{"compound": "Cs2RbGaOS2", "space_group": "No. 14", "method": "DFT-r2SCAN", "theoretical band gap [eV]": 3.26}
{"compound": "PbTh3O8", "space_group": "P4/nbm", "method": "DFT-HSE06", "theoretical band gap [eV]": 3.64}
{"compound": "ScAl(BO3)2", "space_group": "R-3", "method": "GW (G₀W₀@r2SCAN)", "theoretical band gap [eV]": 7.96}
{"compound": "K4Ba2Y2Se6IBr", "space_group": "No. 6", "method": "DFT-HSE06", "theoretical band gap [eV]": 2.85}